Computed values

crystal & symmetry & system & method & remark & result \\
\hline
Si(100)-2×1:H, with a single H on every dimer atom & - & tetrakis(ethylmethylamido)hafnium adsorbed, supercell area of 1.18 nm² & transition-state theory on r²SCAN+rVV10 & not checked against measurements & Arrhenius activation energy of molecular desorption (250 °C) 0.70 eV; log10 of the prefactor of molecular desorption in s⁻¹ (250 °C) 19.6; log10 of the rate constant of molecular desorption in s⁻¹ (150 °C) 11.3; log10 of the rate constant of molecular desorption in s⁻¹ (250 °C) 12.9 \\
C solute at the (10$\bar{1}$3)[1$\bar{2}$10] STGB in hcp Ru & - & interstitially segregated, 1.5 solute atoms per square nanometre & r2SCAN meta-GGA & - & shortest C-Ru distance 2.09 Å; Bader charge of the C solute -0.87 e; expansion normal to the boundary, relative to the clean one 0.05 Å \\
F on O's site in amorphous InGaZnO4 of low density (4.75 g/cm³) & - & at an O site originally bonded to Zn at 1.95 Å, Zn at 2.00 Å, Zn at 2.05 Å, In at 2.06 Å & HSE06 (relaxed in HSE06) & a learned potential made the glass; not checked against measurements; one site in one model & transition level below conduction band (+1/-1) -0.85 eV \\
NiAs-type CuSn & P63/mmc & (10-10) top surface, current along [-12-10], single crystal with fully diffuse surfaces & r²SCAN + a Boltzmann size-effect model & not checked against measurements; its bulk resistivity comes from a calculation that missed its lab check & square-wire resistivity at 295 K (5 nm wide) 24.8 μΩ cm; square-wire resistivity at 295 K (10 nm wide) 15.0 μΩ cm; square-wire resistivity at 295 K (20 nm wide) 10.0 μΩ cm \\
clean GaAs(001)-β2(2×4) & - & reaction H2O(g) → OH* + H* (dissociative adsorption) at the two atoms of one dimer (bare As and bare As), the dimer is a top one, 2.55 nm² cell & rev-vdW-DF2//r²SCAN+rVV10 & not checked against measurements & adsorption energy before reaction (negative if bound) -0.67 eV; reaction energy (from the separated reactants to the product) 1.06 eV \\
vacuum-separated Hf$_{0.5}$Zr$_{0.5}$O$_{2}$ (101) slab containing 2 cation planes and constructed from the tetragonal structure (space group P42/nmc) & - & hkl relative to a 3.6 Å × 3.6 Å × 5.2 Å cell, alternating Hf and Zr cation planes, each surface covered with 4 H$_{2}$O per 45 Å² cell & r²SCAN+rVV10 & not checked against measurements & spacing between cation layers 1 and 2 (counted from the surface, mean of both faces) 3.061 Å \\
Mo(110) with a terrace O density of 3.6 per nm² & - & etch step *MoO + *O → MoO2(g) (the Mo is an adatom, and takes O from the terrace), cell area 1.12 nm² & r²SCAN+rVV10 & - & Bader charge of the reacting O atom at the transition state -1.15 e \\
solid Al$_{2}$O$_{3}$ & R-3c & etch reaction 1/2 Al2O3(s) + 3 CH3COOH(g) → Al(CH3COO)3(g) + 1.5 H2O(g) & r²SCAN+rVV10 & - & overall reaction energy per atom removed 0.47 eV \\
the reaction RhCl(PF3)2* → RhCl(PF3)* + PF3* on Rh(111) precovered with 2.5 Cl per nm² & - & 1.57 nm² cell & harmonic transition-state theory on r²SCAN+rVV10//rev-vdW-DF2 & the same calculation in rev-vdW-DF2 missed its lab check on clean surfaces' barriers; it may split as it lands; no saddle, as the path falls straight to the products; the slab's lower magnetic state isn't used; may be too fast, as any rise to the separated fragments isn't counted & log10 of the forward rate constant in s⁻¹ (200 °C) 13.0; log10 of the forward rate constant in s⁻¹ (300 °C) 13.1; log10 of the forward rate constant in s⁻¹ (400 °C) 13.1 \\
CHCHCHCCH(a) → CHCHCH(a) + CHC(a), HfN(100), Hf/N termination & - & - & optB88-vdW//rev-vdW-DF2 & not checked against measurements; the program warned about an electronic state & reaction energy (each species adsorbed separately) 0.33 eV \\
amorphous SiO$_{2}$ with 4.1 OH/nm² & - & reaction acetone → C3H6O* (in which the surface's O-Si bond parts), cell footprint 1.45 nm², gas pressure set to 10 Pa & transition-state theory on rev-vdW-DF2//r²SCAN+rVV10 & this method missed its lab check on sticking probabilities; one patch of a glass that a learned potential made; the slab has a lower form; with estimated vibrations & log10 of the net rate per site in s⁻¹, ignoring competing reactions (150 °C) -13.6; log10 of the net rate per site in s⁻¹, ignoring competing reactions (250 °C) -11.3; log10 of the net rate per site in s⁻¹, ignoring competing reactions (350 °C) -9.8; log10 of the net rate per site in s⁻¹, ignoring competing reactions (450 °C) -8.7 \\
IrSi & Pnma & C migration by the interstitial mechanism, in the fastest direction, along [001] & r²SCAN+rVV10 + harmonic transition-state theory on rescaled r²SCAN geometries and vibrations & not checked against measurements & log10 of the diffusivity in m²/s (100 °C) -27.3; log10 of the diffusivity in m²/s (400 °C) -17.8; log10 of the diffusivity in m²/s (800 °C) -13.4; activation energy of diffusion (Arrhenius slope at 400 °C) 1.58 eV; log10 of the diffusion prefactor D0 in m²/s (400 °C) -6.0 \\
gas-phase dissociation ZnEt(OMe)⁺ → ZnEt + OCH3⁺ (rearranged) & - & - & ωB97M-V//ωB97X-D3(BJ) & not checked against measurements & dissociation energy at 0 K 1.83 eV \\
clean Co(0001) & - & ordered monolayer of the carboxylic acid C5H10O2 (R-COOH → RCOO* + ½ H2, R = butyl), 1-molecule cell, 3.81 molecules/nm² & BEEF-vdW on rev-vdW-DF2 geometries & not checked against measurements; uncertain by about 0.2 μB & change in the ferromagnetic slab's spin moment on coating 0.0 μB per molecule \\
fluorinated wz-ZnO(10$\bar{1}$0), 11.9 F nm⁻² & - & ligand transfer F* + SOCl2 → Cl* + SOFCl, which hands Cl to a top Zn atom (originally bonded to 4 F and 1 O), cell area 1.34 nm² & transition-state theory on r²SCAN+rVV10 & this method missed its lab check on barriers; the products lie above the transition state; the surface is metastable, as it has a lower form & log10 of the rate of crossing the barrier in s⁻¹ (from the gas at 1 Torr, per free site, 150 °C) -0.5; log10 of the rate of crossing the barrier in s⁻¹ (from the gas at 1 Torr, per free site, 250 °C) -0.3; log10 of the rate of crossing the barrier in s⁻¹ (from the gas at 1 Torr, per free site, 350 °C) -0.2; log10 of the rate constant of crossing the barrier in s⁻¹ (from the adsorbed state, 150 °C) 5.2; log10 of the rate constant of crossing the barrier in s⁻¹ (from the adsorbed state, 250 °C) 6.6; log10 of the rate constant of crossing the barrier in s⁻¹ (from the adsorbed state, 350 °C) 7.5 \\
wurtzite AlN & - & Ta-on-Al substitution, q = +2, w/o free-carrier scattering, directional avg. & r²SCAN + T-matrix and Boltzmann transport & this method missed its lab check on dopants that give free carriers; the defect's scattering is probably a little low & lattice thermal conductivity at 300 K (1e17 defects/cm³) 341 W/(m K); lattice thermal conductivity at 300 K (1e18 defects/cm³) 319 W/(m K); lattice thermal conductivity at 300 K (1e19 defects/cm³) 238 W/(m K); lattice thermal conductivity at 300 K (1e20 defects/cm³) 104 W/(m K); lattice thermal conductivity at 300 K (1e21 defects/cm³) 26.6 W/(m K) \\
amorphous In-Ga-O with In:Ga = 3:1 & - & O atom (bonded to 4 In; 3.82 Å from the defect) at an O vacancy holding two H (charge +2; as one H on metal and a hydroxyl; the missing O was bonded to 1 In and 2 Ga; nearest metals Ga at 1.7 Å, Ga at 2.2 Å, In at 2.4 Å, In at 3.2 Å and Ga at 3.4 Å) & LAK on r²SCAN geometries & such values missed their lab check; a learned potential made the glass; includes a lasting rearrangement of the glass & quadrupole coupling C_Q of ¹⁷O 1.06 MHz \\
AlCl3 adsorbed on bare Cu2O(111) & - & coverage 0.81 per nm², intact & RPBE-D3//r²SCAN+rVV10 & not checked against measurements; distant slab atoms move, so it may depend on the cell's size; the surface is metastable, as it has a lower form & adsorption energy (against half a free Al2Cl6 molecule) -2.47 eV \\
elementary step AlH$_{3}$Cl* + * → AlH$_{3}$* + Cl* on Al$_{3}$Ta(110) with Al termination & - & - & harmonic transition-state theory on r²SCAN+rVV10//rev-vdW-DF2 & the same calculation in rev-vdW-DF2 missed its lab check on barriers & log10 of the forward rate constant in s⁻¹ (200 °C) 11.5; log10 of the forward rate constant in s⁻¹ (300 °C) 11.8; log10 of the forward rate constant in s⁻¹ (400 °C) 12.0; log10 of the backward rate constant in s⁻¹ (300 °C, per site at unit coverages) 11.4 \\
gas-phase reaction AsCl2(OiPr) → AsCl2 + OiPr & - & - & r²SCAN-D4//PBE0-D3(BJ) & not checked against measurements & bond dissociation enthalpy at 298 K 298.8 kJ/mol \\
In$_{2}$O$_{3}$ (space group Ia-3) with 4.17% of the O atoms replaced by F (1.9×10²¹ cm⁻³) & - & periodically repeated neutral dopants, lattice constants fixed at the undoped r2SCAN values, no SOC & TASK on r²SCAN geometries & not checked against measurements & shift on doping of the lowest level into which the valence band edge splits -0.101 eV; spectral weight of the lowest level into which the valence band edge splits 36 %; shift on doping of the second-lowest level into which the valence band edge splits -0.021 eV; spectral weight of the second-lowest level into which the valence band edge splits 59 % \\
CH$_{3}$CH(CH$_{3}$)NC(CH$_{3}$)NC(CH$_{3}$)$_{2}$O/Cu(111) & - & - & RPBE//rev-vdW-DF2 & the same calculation in rev-vdW-DF2 missed its lab check & formation energy (against CH4(g), NH3(g), H2O(g) and H2(g)) 10.58 eV \\
clean Ag(111) & - & ordered monolayer of the thiol C6H6S (R-SH → RS* + ½ H2, R = phenyl), 2-molecule cell, 3.97 molecules/nm² & rev-vdW-DF2 & without the metal adatoms that real thiolates bind & mean number of bonds to the surface 3 per molecule; mean bond length from the molecule's S to the surface's Ag 2.67 Å \\
COOH(a) → CO(a) + OH(a), RhAl(110), Al/Rh termination & - & - & harmonic transition-state theory on optB88-vdW//rev-vdW-DF2 & the same calculation in rev-vdW-DF2 missed its lab check on barriers; the saddle is mainly another motion than the bond's breaking & log10 of the forward rate constant in s⁻¹ (200 °C) 7.8; log10 of the forward rate constant in s⁻¹ (300 °C) 8.8; log10 of the forward rate constant in s⁻¹ (400 °C) 9.5; log10 of the backward rate constant in s⁻¹ (300 °C, per site at unit coverages) -1.0 \\